First-principles data

Compound, System, Theory, Remark, "Direct multiphonon-emission cross section for conduction-band electron capture at 300 K, q = 0 [cm²]"
wurtzite gallium mononitride, "defect pair of a Be-for-Ga substitution and a F-for-N substitution, net spin 1 μB at charge 0 and 0 μB at charge -1", DD-r2SCAN + one-dimensional multiphonon theory with HSE06 coupling, "one charge is never the lowest (negative U); such values missed their lab check badly, and real capture can be far faster", 1e-13